Simulation summary

interstitially incorporated Ga in amorphous W64B20N16, largest interstitial voids as initial sites, relaxed, arithmetic mean over sites; RPBE on r²SCAN geometries (remark: not checked against measurements; a learned potential made the glass; the glass settled further at some sites); solution energy referenced to bulk Ga: 0.72 eV
palladium (#225), interstitial Br (Br_i), lowest-energy site, Br coordinated by 6 Pd, relative to gas-phase Br2; r²SCAN+rVV10 on rescaled r²SCAN geometries (remark: not checked against measurements; run without spin, though r2SCAN would give the crystal moments; the small cell strains the interstitial, raising its energy); solution energy E_sol excluding zero-point energy: 3.90 eV; solution energy with zero-point vibrational energy (ZPVE) evaluated at the r2SCAN level: 3.93 eV
molybdenum phosphide (#187), interstitial Ag (Ag_i); RPBE on r²SCAN geometries (remark: not checked against measurements); solution energy of Ag relative to bulk Ag: 7.27 eV
Pd2Si (P-62m), Mn on Pd's site, the lowest of the inequivalent sites; RPBE on r²SCAN geometries (remark: not checked against measurements); dissolution energy of Mn with elemental bulk Mn and Pd as reference states: 0.71 eV
tantalum mononitride (#187), Bi substitutional on Ta (Bi_Ta), Δμ_i ≤ 0 and vacancy E_f ≥ 0 as the only bounds on the rich limits, no limits from other compounds; optB86b-vdW on r²SCAN geometries (remark: not checked against measurements); defect formation energy of dissolved Bi, Ta-rich chemical potentials, bulk Bi reference: 6.97 eV; defect formation energy of dissolved Bi, N-rich chemical potentials, bulk Bi reference: 4.30 eV
amorphous WO3, one H2 molecule, at one cell's lowest site, centred 2.74 Å from the nearest atom of the undisturbed glass, closest contact H to O 2.68 Å; r²SCAN+rVV10 (remark: not checked against measurements; a learned potential made the glass; its cells are open ones, with large voids); E(host + dissolved gas) − E(host) − E(free gas): -0.16 eV; zero-point energy correction to the solution energy: 0.07 eV
interstitially incorporated Mo in amorphous CaMgSi2O6, charge state +2, E_F at midgap, averaged over the lowest-energy site of each cell; HSE06 on r²SCAN geometries (remark: not checked against measurements; a learned potential made the glass); solution energy (atomic Mo reference): -3.84 eV
molybdenum mononitride (#62), Ge substitutional on N (Ge_N); optB86b-vdW on r²SCAN geometries (remark: not checked against measurements; the perfect host can distort, which makes this less sure); dissolution energy of Ge with bulk Ge and N2 as reference states: 5.12 eV